DFT results

| crystal | symmetry | system | theory | remark | result |
|---|---|---|---|---|---|
| AsS2 | P21, no. 4 | Ge(S) defect (site 1 of 8), 1 in 16 | PBEsol+D3(BJ) | doubtful: it includes the strain energy of another functional's geometry | energy of substitution 1.54 eV |
| Ti2Cr2CN3 | R-3m | (11-20) surface, 7.4 Å film | LDA | - | magnetic moment 0.00 μ_B/atom |
| MgYAg6 | C2/m | - | r2SCAN | - | unit-cell parameter a 9.374 Å; lattice constant b 4.243 Å; c-axis length 8.456 Å; interaxial angle β in the conventional cell 116.6 degrees |
| Zn5Mg3S3O2SeTe2 | Pmm2, no. 25 | - | MACE-MPA-0 (machine-learned potential) | - | polycrystalline shear modulus in the Voigt-Reuss-Hill approximation 17.95 GPa; Young's modulus E in the Hill approximation 48.65 GPa; highest Γ-point phonon frequency of the simulation cell 397.9 1/cm; Poisson's ratio (Voigt–Reuss–Hill average) 0.355; polycrystalline P-wave velocity 4.326 km s⁻¹; transverse acoustic velocity vT in polycrystalline form 2.050 km s⁻¹ |